Simulation summary

Task: estimate the ωB97X-D3(BJ) result for the transition state (TS) of Al(CH3)3(g) + cyclo[NHSiH2NHSiH2](g) → Al(NHSiH2NHSiH2CH3)(CH3)2(g) (singlet path; second reactant: a molecular model of a silazane ring of two Si; surface modeled: silicon nitride).
Answer: Al-C distance (breaking bond) 2.09 Å, Al-C Mayer bond order (breaking bond) 0.64, Si-N distance (breaking bond) 1.91 Å, Si-N Mayer bond order (breaking bond) 0.71, Al-N distance (forming bond) 1.93 Å and Al-N Mayer bond order (forming bond) 0.61

Task: estimate the ωB97X-D3(BJ) result for gaseous Al(CF3)⁻ (doublet, anion of: (trifluoromethyl)aluminium).
Answer: Al-C distance 2.153 Å

Q: What does ωB97X-D3(BJ) give for the metathesis reaction AlH(CH3)2 + BCl3 → AlH(CH3)Cl + BCl2CH3 in the gas phase?
A: The Al-C distance (reacting bond in the first reactant) is 1.95 Å, the Al-C Mayer bond order (reacting bond in the first reactant) is 1.06, the Hirshfeld charge on the Al in the first reactant is 0.55 e, the B-Cl distance (reacting bond in the second reactant) is 1.74 Å, the B-Cl Mayer bond order (reacting bond in the second reactant) is 1.33 and the Hirshfeld charge on the B in the second reactant is 0.16 e.

Task: estimate the PBE0-D3(BJ) result for gaseous Al(iBu)3.
Answer: Al-C distance (centre to ligand) 1.970 Å, intrinsic atomic orbital charge on the central Al 1.08 e and Bader charge on the central Al 2.28 e

Q: What does ωB97X-D3(BJ) give for the gas-phase ligand-exchange TS for Rh(CH2CHCH2)3 + Al(CH3)3 → Rh(CH2CHCH2)2(CH3) + Al(CH2CHCH2)(CH3)2 (singlet path)?
A: The Al-C distance (forming bond) is 2.29 Å and the Al-C Mayer bond order (forming bond) is 0.37.

Q: What does ωB97X-D3(BJ) give for gaseous AlMe(vinyl)⁻ (singlet, anion of: methyl(vinyl)aluminium)?
A: The Al-C distance (center to ligand) is 2.051 Å and the C-Al-C angle is 96 degrees.

Task: estimate the ωB97X-D3(BJ) result for the pre-reaction complex of the gas-phase insertion AlH(CH3)2 + SiF2 → AlH(SiF2CH3)(CH3) (singlet).
Answer: Al-C distance (bond that the reaction breaks) 1.94 Å, Al-C Mayer bond order (bond that the reaction breaks) 1.11, Al-Si distance (bond that the reaction forms) 2.75 Å, Al-Si Mayer bond order (bond that the reaction forms) 0.23, Si-C distance (bond that the reaction forms) 3.95 Å and Si-C Mayer bond order (bond that the reaction forms) 0.00

Task: estimate the ωB97X-D3(BJ) result for the gas-phase ligand exchange MoHCp(CO)3 + AlH3 → MoH2(CO)3 + AlH2Cp.
Answer: Al-C distance (new bond in the second product) 2.23 Å, Al-C Mayer bond order (new bond in the second product) 1.88 and Hirshfeld charge on the Al in the second product 0.40 e